First-principles data

Task: estimate the MACE-MPA-0 (machine-learned potential) result for W2IrRhNi8 (P-4m2, tetragonal).
Answer: ΔH_mix relative to WRhNi4 (F-43m) and WIrNi4 (F-43m) 0.012 meV per atom